When a top Cu atom (originally bonded to 3 I) carrying 2 PMe3 on CuI(110) (1.52 nm² cell) is calculated with r²SCAN+rVV10 (remark: includes a rearrangement of the surface), the Bader charge of the Cu atom is 0.26 e, the total Bader charge of the ligands is 0.37 e, the outward displacement of the Cu atom is 2.41 Å, the length of the Cu atom's shortest bond to the surface is 2.73 Å and the number of the Cu atom's remaining bonds to the surface is 2.